Q: What does r2SCAN on HSE06 geometries give for a complex of substitutional Ca on the Hf site and substitutional N on the O site (Ca$_{\mathrm{Hf}}$–N$_{\mathrm{O}}$) in monoclinic HfO$_2$ (charge 0, spin 1/2, on the O site with 3 Hf at a mean 2.08 Å, about C1 symmetry, nucleus: O with 4 Hf at 2.15 to 2.27 Å, 3.6 Å from the atom with the most spin) (remark: in a test radical the isotropic part was over 25% off the all-electron value)?
A: The isotropic ¹⁷O HFCC is -3.23 MHz and the axial component of the ¹⁷O hyperfine tensor, (A∥ − A$_{iso}$)/2 is -1.03 MHz.

Task: estimate the PBEsol on HSE06 geometries result for substitutional Rh on the Al site (Rh$_{\mathrm{Al}}$) in alpha-Al$_2$O$_3$ in R$\bar{3}$c (charge -1, spin 1/2, about C1 symmetry, nucleus: O with 3 Al at 1.78 to 1.93 Å and 1 Rh at 2.21 Å, 2.21 Å from the atom with the most spin).
Answer: isotropic ¹⁷O HFCC -81.0 MHz, axial component of the ¹⁷O hyperfine tensor, (A∥ − A$_{iso}$)/2 -17.5 MHz, quadrupolar coupling constant χ of oxygen-17 2.07 MHz and net unpaired spin inside the atomic Voronoi polyhedron 0.110 electrons

Q: What does PBEsol on HSE06 geometries give for a complex of substitutional Ge on the La site and H at an interstitial site (Ge$_{\mathrm{La}}$–H$_{\mathrm{i}}$) in A-La$_2$O$_3$ (charge +1, spin 1/2, about Cs symmetry, nucleus: O with 1 Ge at 1.88 Å and 3 La at 2.52 to 2.60 Å, 1.88 Å from the atom with the most spin) (remark: this charge is never the stable one)?
A: The isotropic ¹⁷O HFCC is -79.7 MHz, the axial component of the ¹⁷O hyperfine tensor, (A∥ − A$_{iso}$)/2 is -16.3 MHz, the quadrupolar coupling constant χ of oxygen-17 is -4.65 MHz and the net unpaired spin inside the atomic Voronoi polyhedron is 0.120 electrons.

Task: estimate the PBEsol on HSE06 geometries result for a complex of substitutional O on the N site and substitutional O on the N site (O$_{\mathrm{N}}$–O$_{\mathrm{N}}$) in 2H-AlN (charge -1, spin 1/2, about C1 symmetry, nucleus: O with 3 Al at 1.80 to 1.91 Å, part of the defect, 1.91 Å from the atom with the most spin) (remark: this charge is never the stable one).
Answer: isotropic ¹⁷O HFCC -14.7 MHz, axial component of the ¹⁷O hyperfine tensor, (A∥ − A$_{iso}$)/2 -4.11 MHz, quadrupolar coupling constant χ of oxygen-17 2.64 MHz and net unpaired spin inside the atomic Voronoi polyhedron 0.027 electrons

Q: What does PBEsol on HSE06 geometries give for a complex of substitutional P on the Si site and substitutional P on the Si site (P$_{\mathrm{Si}}$–P$_{\mathrm{Si}}$) in HfSiO$_4$ in I4$_1$/amd (charge +1, spin 1/2, about C1 symmetry, nucleus: O with 1 P at 1.68 Å and 2 Hf at 2.13 to 2.15 Å, 1.68 Å from the atom with the most spin) (remark: this charge is never the stable one)?
A: The isotropic ¹⁷O HFCC is -137 MHz, the axial component of the ¹⁷O hyperfine tensor, (A∥ − A$_{iso}$)/2 is -24.4 MHz, the quadrupolar coupling constant χ of oxygen-17 is -3.90 MHz and the net unpaired spin inside the atomic Voronoi polyhedron is 0.161 electrons.

Q: What does r2SCAN on HSE06 geometries give for a complex of substitutional Si on the Hf site and H at an interstitial site (Si$_{\mathrm{Hf}}$–H$_{\mathrm{i}}$) in ordered Hf$_{0.5}$Zr$_{0.5}$O$_2$ in Pc (polar orthorhombic phase, Hf and Zr in alternate (001) planes, charge 0, spin 1/2, about C1 symmetry, nucleus: O with 1 Si at 1.64 Å, 1 Hf at 2.12 Å and 1 Zr at 2.26 Å, 1.64 Å from the atom with the most spin) (remark: this charge is never the stable one; in a test radical the isotropic part was over 25% off the all-electron value)?
A: The isotropic ¹⁷O HFCC is -27.8 MHz and the axial component of the ¹⁷O hyperfine tensor, (A∥ − A$_{iso}$)/2 is -5.69 MHz.

Task: estimate the PBEsol on HSE06 geometries result for substitutional Tc on the Ti site (Tc$_{\mathrm{Ti}}$) in antiferrodistortive TiSrO$_3$ (charge 0, spin 3/2, about C1 symmetry, nucleus: O with 1 Tc at 1.97 Å, 1 Ti at 1.99 Å and 3 Sr at 2.65 to 2.77 Å, 1.97 Å from the atom with the most spin) (remark: some of the distortion may be the host's own).
Answer: isotropic ¹⁷O HFCC 0.46 MHz, axial component of the ¹⁷O hyperfine tensor, (A∥ − A$_{iso}$)/2 2.95 MHz, quadrupolar coupling constant χ of oxygen-17 -2.46 MHz and net unpaired spin inside the atomic Voronoi polyhedron 0.125 electrons

Q: What does DFT-HSE06 give for a complex of substitutional C on the O site and substitutional Sn on the Ga site (C$_{\mathrm{O}}$–Sn$_{\mathrm{Ga}}$) in β-Ga$_2$O$_3$ (charge 0, spin 1/2, on the Ga site with 6 O at a mean 2.00 Å and the O site with 3 Ga at a mean 1.87 Å, about Cs symmetry, nucleus: O with 3 Ga at 1.84 to 1.97 Å, 2.95 Å from the atom with the most spin) (remark: this charge is never the stable one)?
A: The isotropic ¹⁷O HFCC is -14.7 MHz, the axial component of the ¹⁷O hyperfine tensor, (A∥ − A$_{iso}$)/2 is -4.89 MHz, the quadrupolar coupling constant χ of oxygen-17 is 6.57 MHz, the quadrupolar asymmetry parameter η$_Q$ is 0.01, the net unpaired spin inside the atomic Voronoi polyhedron is 0.034 electrons and the s-orbital spin population in the atom's PAW sphere is 0.002 electrons.

Q: What does DFT-HSE06 give for O on P's site next to a vacancy of Ga in zinc-blende GaP in F-43m (charge 0, spin 1, about C3v symmetry, nucleus: O with 3 Ga at 1.99 Å, part of the defect, 4.25 Å from the atom with the most spin)?
A: The isotropic ¹⁷O HFCC is 0.85 MHz, the axial component of the ¹⁷O hyperfine tensor, (A∥ − A$_{iso}$)/2 is 0.01 MHz, the quadrupolar coupling constant χ of oxygen-17 is 7.42 MHz, the quadrupolar asymmetry parameter η$_Q$ is 0.00, the net unpaired spin inside the atomic Voronoi polyhedron is 0.002 electrons and the PAW-sphere p spin population of the atom is 0.001 electrons.

Task: estimate the DD-PBE0 on HSE06 geometries result for a complex of substitutional B on the Mg site and substitutional Sc on the Mg site (B$_{\mathrm{Mg}}$–Sc$_{\mathrm{Mg}}$) in MgO in Fm$\bar{3}$m (charge +1, spin 1/2, about Cs symmetry, nucleus: O with 1 B at 1.53 Å and 5 Mg at 2.09 to 2.40 Å, 1.53 Å from the atom with the most spin, mean of 2 alike).
Answer: isotropic ¹⁷O HFCC -56.7 MHz, axial component of the ¹⁷O hyperfine tensor, (A∥ − A$_{iso}$)/2 -6.29 MHz, quadrupolar coupling constant χ of oxygen-17 -4.31 MHz and net unpaired spin inside the atomic Voronoi polyhedron 0.043 electrons

Task: estimate the PBEsol on HSE06 geometries result for a complex of substitutional Cl on the O site and F at an interstitial site (Cl$_{\mathrm{O}}$–F$_{\mathrm{i}}$) in m-ZrO$_2$ (charge -1, spin 1/2, on the O site with 3 Zr at a mean 2.09 Å, about C1 symmetry, nucleus: O with 4 Zr at 2.12 to 2.27 Å, 2.12 Å from the atom with the most spin).
Answer: isotropic ¹⁷O HFCC 2.02 MHz, axial component of the ¹⁷O hyperfine tensor, (A∥ − A$_{iso}$)/2 -5.48 MHz, quadrupolar coupling constant χ of oxygen-17 -0.40 MHz and net unpaired spin inside the atomic Voronoi polyhedron 0.059 electrons

Task: estimate the r2SCAN on HSE06 geometries result for Cd on In's site in bixbyite In2O3 in Ia-3 (charge 0, spin 1/2, on the In site with 6 O at a mean 2.19 Å, about C2 symmetry, nucleus: O with 1 Cd at 2.14 Å and 3 In at 2.19 to 2.24 Å, with the most spin, mean of 2 alike) (remark: in a test radical the isotropic part was over 25% off the all-electron value).
Answer: isotropic ¹⁷O HFCC -36.2 MHz and axial component of the ¹⁷O hyperfine tensor, (A∥ − A$_{iso}$)/2 -34.9 MHz